Calculated properties

According to EAM (force field), Mo15Co intermetallic (Pm-3m) has a G_VRH of 116.5 GPa, a Young's modulus (Voigt–Reuss–Hill average) of 301.5 GPa, an elastic stiffness constant C11 of 413.6 GPa, an elastic stiffness constant C12 of 158.5 GPa, an elastic stiffness constant C44 of 109.7 GPa and a ν_VRH of 0.294.
At the rev-vdW-DF2 level, MgY2Te4 (R-3m) (on the lattice of MgBi2Te4) shows a G_VRH of 17.44 GPa, a Young's modulus (Voigt–Reuss–Hill average) of 43.40 GPa, an elastic stiffness constant C11 of 62.60 GPa, an elastic stiffness constant C12 of 16.22 GPa and an elastic stiffness constant C13 of 14.20 GPa.